Crystal  Symmetry  System  Method  Remark  Result  expt.
LaCuAl2Ga  I4mm  +3% biaxial strain in the (001) plane  LDA  -  average DOS within approximately ±0.2 eV of the Fermi level 0.290 states/eV per atom; E_strain 13.38 meV atom⁻¹; mean in-plane stress (negative in compression) 3.890 GPa  -
CaAuAs  P-62m  -  HSE06  -  average DOS within approximately ±0.2 eV of the Fermi level 0.025 states/eV per atom  -
VNb5  Cmmm  at 7.5 GPa  PBEsol  -  average DOS within approximately ±0.2 eV of the Fermi level 1.504 states/eV per atom  -
CoNi₃  R-3m  +1.6% biaxial strain in the (0001) plane  MS-PBEl  -  average DOS within approximately ±0.2 eV of the Fermi level 1.003 states/eV per atom; mean magnitude of the group velocity on the Fermi surface 3.548 10⁵ m/s; spin polarisation in the vicinity of the Fermi level -69.38 %; maximum local spin moment 1.795 Bohr magnetons  unstrained CoNi3 (Fm-3m): ordered moment = 1.9 μB (for Co, neutron diffraction)
chromium(II) sulfide (CrS)  P6₃/mmc  -  r²SCAN+rVV10  not the ground state  average DOS within approximately ±0.2 eV of the Fermi level 0.439 states/eV per atom; spin polarisation in the vicinity of the Fermi level 65.29 %; maximum local spin moment 3.696 Bohr magnetons  CrS (C2/c): ordered moment = 3.4 μB (for Cr, 77 K)
Cd4LaY  F-43m  on the lattice of Mg4LaY  HSE06  -  average DOS within approximately ±0.2 eV of the Fermi level 0.651 states/eV per atom  -
VAl  Pmma  -  LDA  -  average DOS within approximately ±0.2 eV of the Fermi level 0.886 states/eV per atom; mean magnitude of the group velocity on the Fermi surface 2.465 10⁵ m/s  -
Au2Cu3  I4/mmm  at 3 GPa  r2SCAN  -  average DOS within approximately ±0.2 eV of the Fermi level 0.275 states/eV per atom  -